Computed values

With HSE06 ΔSCF on r²SCAN geometries, we obtain for a Zn atom (neighbours O at 1.92, 1.96 and 2.31 Å; H at 1.62 Å; nearest metal Zn at 2.92 Å; 1.62 Å from the defect) at an O vacancy holding one H (charge -1; as H on metal; the missing O was bonded to 4 Zn; nearest metals Zn at 1.8 Å, Zn at 1.8 Å, Zn at 2.0 Å, Zn at 2.2 Å and Ga at 3.1 Å) in amorphous GaZnO_x (Ga/Zn = 1/2) (remark: not checked against measurements; a learned potential made the glass; it may ionize in a larger cell; metals trap two of the electrons, and in HSE06 such forms are almost never as stable as charge +1; without the cell's charged background, about 0.2 eV higher per unit of positive charge) a ΔBE(Zn 2p) relative to the Zn mean in the defect-free film of 0.15 eV.